## monoclinic zirconium dioxide, substitutional Tc impurity at the Zr site, charge -3, spin 1, about C1 symmetry, nucleus: Zr with 7 O at 2.13 to 2.30 Å and 1 Tc at 2.71 Å, 2.71 Å from the atom with the most spin
r²SCAN on HSE06 geometries results
remark: not checked against measurements; this charge is never the stable one; the ground state is unsure
e²qQ/h (⁹¹Zr): 26.3 MHz